triclinic SrBi7V8O32 (P1, No. 1) (NM calculation) was studied in DFT-r2SCAN, where its computed band gap equals 0.5 eV. NaLiBa2B12Se2 (C2/m) was studied in DFT-HSE06, where its computed band gap equals 0.9 eV. Within G0W0 with spin-orbit coupling, orthorhombic Ca6Bi2S9 (Cmcm, No. 63) is found to have a computed band gap of 2.5 eV. rhombohedral CaCdTe2 (R-3m, No. 166) was studied in G0W0 with spin-orbit coupling, where its computed band gap equals 2.4 eV.